Compound & Space group & Method & Remark & Formation energy [eV/atom] \\
\hline
Li2Be2CS & P4mm & PBE & - & -0.44 \\
FePt$_{2}$Ni & P$\bar{6}$m2, #187 & r²SCAN & doubtful: it includes the strain energy of another functional's geometry & -0.13 \\
MnZnS$_{2}$ & Cm, #8 & PBEsol & - & -0.66 \\
ordered Y$_{5}$Ge$_{1.5}$Si$_{1.5}$ & P$\bar{6}$2m, #189 & MACE-MPA-0 (machine-learned potential) & - & -0.78 \\